First-principles data

[PBEsol] (001) WGe₂ surface (No. 139), film 4.1 angstroms in thickness: work function φ = 4.56 eV